Simulation summary

Crystal, Space group, System, Method, ΔE_sub [eV]
rhombohedral Co8Ge5Si3, #146, "Pd incorporated on the Co sublattice (site 4 of 4), 1 in 16", DFT (r2SCAN), 0.2
C15 NbCr2, -, "Pb incorporated on the Nb sublattice, 1 in 8", PET-OMAD-S (machine-learned potential), 1.6
C15 GdIr2, -, "Lu incorporated on the Gd sublattice, 1 in 8", DFT (r2SCAN), -0.1
Cu3Au-type Pt3In, -, "vanadium incorporated on the In sublattice, 1 in 8", r2SCAN+SOC, -0.7